First-principles data

We ran a collision-limit estimate on ωB97M-V//PBE0-D3(BJ) on the gas-phase reaction AlMe(NH2)2 → Al(NH2)2 + Me (remark: not checked against measurements) and found that its log10 of the upper-bound first-order rate constant (s⁻¹) in the high-pressure limit at 200 °C is -22.6, its log10 of the upper-bound first-order rate constant (s⁻¹) in the high-pressure limit at 300 °C is -15.5 and its log10 of the upper-bound first-order rate constant (s⁻¹) in the high-pressure limit at 400 °C is -10.5.

When a suspended 6-cation-layer-thick TiO2 membrane cut parallel to the (001) plane of anatase (I41/amd) (2×2 cell, with 1 × (O replaced by 2 F) on each face per 57 Å² cell) is calculated with LDA on r2SCAN+rVV10 geometries (remark: not checked against measurements), the γ_surf (mean of both faces, relative to the crystal and free HF and H2O at 0 K) is 0.67 J/m2, the E(products) − E(reactants) per O replaced by 2 F when the clean slab reacts with HF and liberates H2O is -2.346 eV and the size of the vacuum-level shift from one face to the other is 0.00 eV.

We ran RPBE//rev-vdW-DF2 on the elementary step *Al(acac)Cl2 → *AlCl2 + *acac on IrAl(110) (Al/Ir-terminated) (acac: acetylacetonate) (remark: the reactant is unbound in this method, so this means little) and found that its activation barrier relative to the adsorbed reactant is 0.40 eV.

We ran DLPNO-CCSD(T)/CBS//B3LYP-D4 plus ωB97M-V/SMD solvation on the aqueous cleavage of the Al-N bond of [Al(OH)3-NH2]⁻ (a cluster model of AlN in an alkali) by F⁻ (1 M etchant, 3 more waters treated explicitly, bond from the metal to the incoming group forms first) (remark: this method missed its lab check; continuum solvation is poor at so high a charge; the metal has fewer neighbors than in many solids, so may react far more easily than its film; the metal may hold too few waters; ωB97M-V's barriers on metals are below measured ones) and found that its Gibbs free energy of activation ΔG‡ at 25 °C for the greatest climb from the reactants or any previously reached minimum is 44.8 kJ mol⁻¹ and its log10 of the per-bond transition state theory rate in s⁻¹ at 25 °C in 1 M etchant is 4.9.

When BaMg2Sn2 in P4/nmm (at the r2SCAN equilibrium geometry) is calculated with r2SCAN + spin-orbit coupling + Boltzmann transport with a constant mean free path (remark: the same calculation in r2SCAN missed its lab check; may not be converged; so anisotropic that a polycrystal's value can lie far from the mean), the apparent charge-carrier density from the modulus of the mean Hall constant at 295 K is 3.89 ×10²² cm⁻³ and the 295 K Hall mobility per nm of MFP is 0.302 cm²/(V s).

We ran PBEsol on the (10-10) facet of Co in P63/mmc (slab thickness 17.0 Å, 1×1 surface unit cell, geometry optimized, interplanar distance at the cut 1.42 Å, uppermost Co atom) and found that its vertical shift from the bulk lattice site (positive towards the vacuum) is -0.08 Å, its lateral atomic relaxation from the bulk-truncated position is 0.00 Å, its net Bader charge is 0.00 e, its nearest-neighbor Co-Co distance is 2.39 Å and its on-site magnetic moment m is 1.80 μ_B.

When the reaction SiICH2CHCH2* → SiCH2CHCH2* + I* on Si-terminated IrSi(011) (axes b < a < c) is calculated with rev-vdW-DF2 (remark: this method missed its lab check), the activation barrier relative to the adsorbed reactant is 0.49 eV.

We ran HSE06 on the point defect Pd_Hf in monoclinic HfO2 in P21/c (N↑ − N↓ equivalent to 1 μB at q = -1 and 0 μB at q = -2, higher-lying local minimum at q = -1) (remark: the carrier changes its orbital on the way; the host also self-traps holes; such barriers missed their lab check, and real ones can be far lower) and found that its Marcus barrier for hole capture in charge state -2 is 0.07 eV.

When the gas-phase reaction IrCl3 → IrCl2 + Cl is calculated with a collision-limit estimate on PBE0-D3(BJ) (remark: not checked against measurements; spin-orbit coupling is treated only roughly), the log10 of the upper-bound first-order rate constant (s⁻¹) in the high-pressure limit at 200 °C is -12.3, the log10 of the upper-bound first-order rate constant (s⁻¹) in the high-pressure limit at 300 °C is -7.6 and the log10 of the upper-bound first-order rate constant (s⁻¹) in the high-pressure limit at 400 °C is -4.2.

We ran LAK ΔSCF on r2SCAN geometries on an O atom (neighbours Ga at 1.86 Å (which has 5 O), Ga at 1.87 Å (4 O), Ga at 1.90 Å (4 O); 2.38 Å from the defect) at an O vacancy holding one H (charge +1; as H on metal; the missing O was bonded to 4 Ga; nearest metals Ga at 1.8 Å, Ga at 2.1 Å, Ga at 2.2 Å, Ga at 2.3 Å and Ga at 3.4 Å) in amorphous form of Ga2O3 (remark: not checked against measurements; a learned potential made the glass; without the cell's charged background, about 0.2 eV higher per unit of positive charge) and found that its O 1s BE shift vs. mean O BE of the defect-free film is 0.67 eV.

When the reaction Ta((CH3)3CN)(N(CH3)2)3* → Ta((CH3)3CN)(N(CH3)2)2* + N(CH3)2* on Si-terminated TaSi2(10-12) is calculated with r2SCAN+rVV10//rev-vdW-DF2 (remark: the same calculation in rev-vdW-DF2 missed its lab check), the activation barrier relative to the adsorbed reactant is 0.56 eV and the apparent activation energy relative to the gas-phase reactant is -2.02 eV.

When H2O/α-Al2O3(1-102), hydroxylated (terminal OH: 4.1 nm⁻², bridging OH: 4.1 nm⁻²) (0.82 intact molecules per nm²) is calculated with ωB97M-V//r2SCAN+rVV10 (remark: not checked against measurements), the adsorption energy, defined as E(adsorbate/surface) − E(surface) − E(free adsorbate) is -2.01 eV.

When the point defect N_i in AuAl2 in Fm-3m (N at its most stable position, relative to N2 gas) is calculated with RPBE on rescaled r2SCAN geometries (remark: not checked against measurements), the energy of solution ΔE_sol (ZPE not included) is 1.70 eV and the energy of dissolution (r2SCAN ZPVE included) is 1.71 eV.

We ran rev-vdW-DF2 on a substitutional nitrogen impurity on a host site 2.2 Å below the stepped (211) face of rhodium (off-site relaxation of N) (remark: this method missed its lab check on pure metals; metastable, as a structure with a displaced host atom lies lower) and found that its energy change on replacing one rhodium atom with nitrogen drawn from gaseous NH3 less 3/2 H2, the removed atom going to solid rhodium is 1.78 eV and its energy of segregation from the corresponding site 4.5 Å deep to this site (negative if favorable) is -1.76 eV.

We ran rev-vdW-DF2 on the band of the Si-N stretch of NH2 bonded to Si (mixed with the motion of the slab's own bonds; one mode per cell) at the reacting site before the step N-H* + Si(nPr)Cl3 → N-Si(nPr)Cl2* + HCl on β-phase Si3N4 (0001) surface with areal densities of 6.0 NH2/nm² and 6.0 NH/nm² (cell covering 1.5 square nanometres) and found that its mean bond length ⟨r⟩ of the stretching bonds is 1.741 Å.

When YGaI in P-3m1 (at the r2SCAN equilibrium geometry) is calculated with HSE06 + Boltzmann transport with a constant mean free path (remark: the same calculation in r2SCAN missed its lab check; without dispersion, so weakly bound layers or chains may lie too far apart; its Fermi surface is small, so slight doping could change this greatly; so anisotropic that a polycrystal's value can lie far from the mean), the normal Hall coefficient at 295 K (low field along a, negative for n-type conduction) is 102 ×10⁻¹⁰ m³/C, the ordinary part of the weak-field Hall coefficient at 295 K for H//c (RH < 0 if electron-like) is -154 ×10⁻¹⁰ m³/C and the direction-averaged ordinary low-field Hall coefficient RH at 295 K (negative for electrons) is 16.9 ×10⁻¹⁰ m³/C.

We ran CCSD(T)//ωB97X-D3(BJ) on loss of the allyl radical from gaseous Ru(C3H5) (remark: not checked against measurements; some of this molecule's thresholds have a large triples correction; an atom's spin-orbit lowering may be too small) and found that its energy required to break the bond at T = 0 K is 2.82 eV.

We ran ωB97M-V//ωB97X-D3(BJ) on the gas-phase protolysis Ir(EtCp)(chd) + HCl → Ir(chd)Cl + EtCpH (EtCpH: 1-ethylcyclopentadiene, chd: 1,3-cyclohexadiene) and found that its Eckart transmission coefficient for the highest-energy transition state at 100 °C is 1, its Eckart transmission coefficient for the highest-energy transition state at 200 °C is 1, its Eckart transmission coefficient for the highest-energy transition state at 300 °C is 1 and its Eckart transmission coefficient for the highest-energy transition state at 400 °C is 1.

When CH2CH on Al-terminated Al3Ti(110) is calculated with r2SCAN+rVV10//rev-vdW-DF2 (remark: the same calculation in rev-vdW-DF2 missed its lab check), the formation energy relative to CH4(g) and H2(g) is 2.36 eV.

When the reaction SiClI* → SiI* + Cl* on Si-terminated tetragonal WSi2(112) is calculated with r2SCAN+rVV10//rev-vdW-DF2 (remark: the same calculation in rev-vdW-DF2 missed its lab check), the activation barrier relative to the adsorbed reactant is 0.36 eV.

When gaseous Mn(mmp)2 (mmp: 1-methoxy-2-methyl-2-propoxo) is calculated with PBE0-D3(BJ), the total dipole moment is 2.55 D, the highest occupied molecular orbital (HOMO) energy is -5.49 eV, the calculated ΔE_HOMO-LUMO is 5.10 eV, the ZPE is 833.1 kJ mol⁻¹, the standard molar entropy at 298 K is 603 J/(mol K) and the harmonic IR peak position of the most intense band is 1007 cm-1.

When heavily In-doped Si3Ge (P-4m2) with 1.56% substitution on the Ge sublattice (1.9×10²⁰ cm⁻³) (ordered alloy, neutral dopants in a periodic supercell, undoped r2SCAN lattice parameters, without SOC) is calculated with TASK on r2SCAN geometries (remark: the same calculation in HSE06 missed its lab check), the calculated Eg(doped) − Eg(undoped), taken between host-like band edges is -0.063 eV.

When the reaction O-H* + Mo(cht)(CO)3 → O-Mo(CO)3(cht·H)* (Mo(cht)(CO)3 = tricarbonyl(cycloheptatriene)molybdenum) at a full inhibitor layer of acetic acid (bound by AcOH + OH* → C2H3O2* + H2O; 3.4 per nm²) on amorphous SiO2 with 4.1 OH per nm² (1.45 nm² cell, gas at 10 Pa) is calculated with transition-state theory on rev-vdW-DF2//r2SCAN+rVV10 (remark: not checked against measurements; one patch of a glass that a learned potential made; the product can fall back, so it assumes a further step that takes 1 s; the slab has a lower form; with estimated vibrations), the common logarithm of the net per-site reaction rate in s⁻¹ at 150 °C, competition from other reactions ignored is -27.2, the common logarithm of the net per-site reaction rate in s⁻¹ at 250 °C, competition from other reactions ignored is -24.7 and the common logarithm of the net per-site reaction rate in s⁻¹ at 350 °C, competition from other reactions ignored is -23.0.

We ran r2SCAN+rVV10 on Hf0.5Zr0.5O2 in space group Pca2₁ (No. 29) (in-plane cell vectors of the polar phase's (001) plane scaled by -1% biaxial strain, own orientation of lowest energy, one special quasi-random Hf16Zr16O64 cell) and found that its mean atomic charge of Hf from Bader analysis is 2.73 e, its mean atomic charge of Zr from Bader analysis is 2.69 e and its mean atomic charge of O from Bader analysis is -1.35 e.

When O-vacancy defect in an a-In-Ga-O film composition of In:Ga = 1:5 (atomic) (sample #1, 180 atoms) is calculated with r2SCAN + transition-state theory (remark: a learned potential made the glass; not checked against measurements), the log₁₀(D / cm² s⁻¹) at 100 °C for EF = E_CBM, including trapping at q = 0 is -22.7, the log₁₀(D / cm² s⁻¹) at 200 °C for EF = E_CBM, including trapping at q = 0 is -18.2, the log₁₀(D / cm² s⁻¹) at 300 °C for EF = E_CBM, including trapping at q = 0 is -15.3 and the log₁₀(D / cm² s⁻¹) at 400 °C for EF = E_CBM, including trapping at q = 0 is -13.3.

We ran r2SCAN on the nearest metal to an H on metal at an O vacancy holding one H (charge -1; with two electrons trapped on metals) in a-InGaZnO4 (low density, 5.53 g/cc) (remark: such values missed their lab check; a learned potential made the glass; some sites may ionize in a larger cell; most sites include a lasting rearrangement of the glass; most sites are probably less stable than at charge +1) and found that its zinc-67 quadrupolar coupling magnitude C_Q averaged across 5 sites where the atom is zinc is 22.2 MHz, its ⁶⁷Zn NMR quadrupolar coupling magnitude abs(C_Q), lowest of 5 Zn sites is 13.9 MHz, its max abs(C_Q) of ⁶⁷Zn over 5 sites where the atom is Zn is 37.3 MHz and its SD (1σ) of abs(C_Q) for ⁶⁷Zn over 5 Zn sites is 9.5 MHz.

We ran r2SCAN+rVV10 on perovskite SrTiO3:Ba (3 Ba_Sr per 4 f.u.) (lowest arrangement found, (001) film at 0% biaxial strain, space group Pm) (remark: not checked against measurements; for one orientation of the dopants) and found that its mean barium–ligand distance is 2.818 Å, its minimum bond length around Ba is 2.750 Å, its effective coordination number (ECN) of barium is 11.9, its maximum displacement d_max of Ba from its ideal site is 0.09 Å, its mean strontium–ligand distance is 2.780 Å and its minimum bond length around Sr is 2.692 Å.

When a Ga atom (neighbours O at 1.87, 1.88, 1.98 and 2.04 Å; nearest metal Ga at 2.80 Å; 1.64 Å from the defect) at an O vacancy (charge +1; the missing O was bonded to 1 Ga and 2 Zn; nearest metals Ga at 1.6 Å, Zn at 1.9 Å, Zn at 1.9 Å, Zn at 3.4 Å and Zn at 3.5 Å) in amorphous Ga-Zn oxide (Ga:Zn = 1:1) is calculated with HSE06 on r2SCAN geometries (remark: not checked against measurements; a learned potential made the glass; this method's Ga and In couplings were 30 to 70% too small in two measured radicals; the isotropic part lacks core polarization; this form is never the stable one in HSE06), the A_iso(⁶⁹Ga) is 675 MHz, the ⁶⁹Ga principal hyperfine coupling (smallest in magnitude) is 647 MHz, the principal ⁶⁹Ga HFCC (middle in magnitude) is 650 MHz and the ⁶⁹Ga hyperfine coupling Azz (largest-magnitude principal value) is 729 MHz.

When the model's 11 Si atoms bonded to three N and one O in the amorphous Si2N2O in a stack of Si2N2O layer on the (001) surface of silicon is calculated with PBEsol on HSE06 geometries (remark: atoms' shifts narrowly missed their lab check; one small model of the interface; the frozen core made Si's shifts 12% too large in test molecules; includes this model's interface dipole), the mean initial-state Si 2p binding energy shift relative to the average in the Si interior is 1.19 eV, the lowest value of the initial-state Si 2p core-level shift (CLS) with the mean line inside the Si taken as zero is 0.66 eV and the highest Si 2p binding energy shift in the initial-state approximation, referenced to the average inside the silicon is 1.83 eV.

We ran r2SCAN with half a core hole on an O atom (neighbours Ga at 1.82 Å (which has 5 O), In at 2.04 Å (6 O), In at 2.13 Å (6 O)) in indium gallium oxide (amorphous, 1 In per 1 Ga) (sample from quench run 2, no defects, structurally rearranged to lower energy, line broadening of 1 eV, absolute energy scale set by the measured peak of ZnO) (remark: not checked against measurements; a learned potential made the glass) and found that its O K-edge absorption intensity at the top of peak 1 of 2 (as a cross section) is 0.93 Mb and its O K-edge XAS intensity at the top of peak 2 of 2 (as a cross section) is 1.20 Mb.

When an In atom (with a share of the trapped electrons; neighbours O at 2.14, 2.23 and 2.27 Å; nearest metal In at 2.88 Å; 3.55 Å from the defect) at interstitial H (charge -1; as a hydroxyl; nearest metals Zn at 2.2 Å, In at 2.4 Å, In at 2.6 Å, Ga at 2.7 Å and Zn at 3.2 Å) in amorphous multicomponent oxide with In, Ga and Zn cations in a mole ratio of 4:1:1 is calculated with r2SCAN (remark: a learned potential made the glass; the structure isn't a minimum in HSE06; metals trap two of the electrons, and in HSE06 such forms are almost never as stable as charge +1; includes a lasting rearrangement of the glass), the defect-induced increase in the s-electron population of the atom's sphere is 0.21.

We ran r2SCAN+rVV10 on substitutional Sb on the N site (Sb_N) in freestanding monolayer h-BN (remark: such values missed their lab check) and found that its (+/0) donor level above the valence band is -0.39 eV, its position of the +1/0 defect transition level relative to E_vac is -6.43 eV, its (0/-) acceptor level above the valence band is 4.87 eV and its position of the 0/-1 defect transition level relative to E_vac is -1.17 eV.